MoKCs2BrF5 (space group No. 107) (under biaxial strain of -3% in the (001) plane) was studied in GAM, where its net spin moment equals 0.30 μB per atom. Within M06-SX, MgAsSe2Br (space group C2/m) (on the lattice of MgSbSe2Br) is found to have a calculated smallest valence-to-conduction band gap at the same k-point of 1.951 eV. Sn4Se3Te (space group No. 166) (+1.5% (0001) biaxial strain, out-of-plane dimension fixed) was studied in PET-OMat-S (machine-learned potential), where its softest optical mode frequency at q = 0 (negative if unstable) equals -54.32 cm^-1. MgCaSe2 (space group No. 166) was studied in vdW-DF-C09, where its average electron effective mass equals 0.43 mₑ. Within DFT (PBEsol), B7N5P2 (space group I-4m2) (remark: without LO-TO splitting) is found to have a highest Γ-point phonon frequency of 1117 cm^-1. CrTiSe2 (space group No. 162) was studied in DFT (PBEsol) (remark: doubtful), where its formation energy equals -0.68 eV per atom. InGa2AsSb2 (space group No. 44) was studied in DFT (r2SCAN), where its lattice constant a equals 4.320 angstrom, its b-axis length equals 4.341 angstrom, its unit-cell edge length c equals 18.40 angstrom, its theoretical density equals 5.513 g/cm3, its average nearest-neighbor distance equals 2.612 angstrom and its shortest In nearest-neighbour distance equals 2.656 angstrom. Within DFT (LDA), Ag2CaSiSe2S2 (space group No. 5) is found to have a mixing enthalpy with respect to I222 CaAg2SiSe4 and I222 CaAg2SiS4 of 5.862 meV atom⁻¹. Ba2Au2Sn (space group C2/m) was studied in rev-vdW-DF2, where its density of states N(E) averaged over approximately EF ± 0.4 eV equals 0.444 states/eV per atom. GaIn3Al4 (space group No. 123) was studied in DFT (r2SCAN), where its mean atomic volume equals 20.1 A^3/atom. CuMgNaSe2 (space group No. 13) was studied in DFT (PBEsol), where its mh* (harmonic average over directions) equals 0.805 mₑ, its modulus of rigidity (Hill average) equals 11.92 GPa, its Young's modulus E in the Hill approximation equals 31.00 GPa, its Poisson's ratio (Hill) equals 0.300 and its speed of sound (longitudinal, polycrystalline) equals 3.270 km s⁻¹. Al5As3Sb2 (space group No. 44) (with the lattice vectors of Ga5As3Sb2) was studied in hybrid DFT (HSE06), where its calculated smallest valence-to-conduction band gap at the same k-point equals 1.364 eV.